DFT results

| crystal | system | method | remark | result |
|---|---|---|---|---|
| Si(110) covered with hydrogen except at the reacting site | band of the Si-H stretch of SiH bonded to three Si (2 modes per cell) at the reacting site before the step PH3(g) → PH2* + H* (at two bonded surface atoms (bare Si and bare Si)), supercell cross-section 1.3 nm² | DFT (PBEsol) | not checked against measurements; rough, from few k-points | sum of the two in-plane components of the infrared intensity per cell 160 km/mol |
| bare α-quartz SiO2(0001), closed by siloxane bridges | band of the antisymmetric C-H stretch of CH3 bonded to N (the 3rd highest in wavenumber of 4 such; 2 modes per cell) at the reacting site after the step Hf(NEtMe)4 → Hf(NEtMe)3* + NEtMe*, supercell cross-section 1.4 nm² | r2SCAN+rVV10 | not checked against measurements; the product may have lower forms | infrared intensity per cell for polarization perpendicular to the surface 6.5 km/mol |
| β-Si3N4(0001) with 6.0 NH2 and 6.0 NH per nm² | band of the scissor of NH2 bonded to Mo (one mode per cell) at the reacting site after the step N-MoCl4* + NH3 → N-MoCl3(NH2)* + HCl (earlier: MoCl5 binds at N-H and loses Cl as HCl; one surface proton had also moved), 1.5 nm² cell | DFT (PBEsol) | not checked against measurements; the product may have lower forms | infrared intensity per cell for polarization perpendicular to the surface 23 km/mol |